First-principles data

detailed balance with unit sticking on rev-vdW-DF2 gives adsorbed SiF2 on Mo(321) (remark: this method missed its lab check on binding energies) a log10 of the desorption rate constant in s⁻¹ (200 °C) of -13.8, a log10 of the desorption rate constant in s⁻¹ (300 °C) of -8.5 and a log10 of the desorption rate constant in s⁻¹ (400 °C) of -4.8.